Simulation summary

Task: estimate the rev-vdW-DF2 result for the reaction Al(dmap)(CH3)2* → Al(CH3)2* + dmap* on Al/Cu-terminated θ-CuAl2(101) (dmap: 1-dimethylamino-2-propoxide) (remark: DFT didn't follow the whole path).
Answer: dTS(Al-O), breaking bond 3.13 Å, magnitude of the TS imaginary frequency with the slab atoms held fixed 62 cm^-1, total net Bader charge of the adsorbed species in the TS geometry -0.49 e and zero-point energy contribution to the forward activation barrier -0.04 eV

Task: estimate the rev-vdW-DF2 result for AlH₂–acetylacetonate bond scission, AlH₂(acac)* → AlH₂* + acac*, on the aluminum-terminated NiAl(100) surface (acac: acetylacetonate).
Answer: dTS(Al-O), breaking bond 3.47 Å, magnitude of the TS imaginary frequency with the slab atoms held fixed 65 cm^-1, total net Bader charge of the adsorbed species in the TS geometry -3.04 e and zero-point energy contribution to the forward activation barrier -0.04 eV